Simulation summary

We ran SevenNet-0 (machine-learned potential) on a (100)-oriented surface of scandium tantalum oxide (ScTaO₄) (space group I4̄m2, #119) (3.9 Å film) and found that its γ_surf is 0.64 J/m2.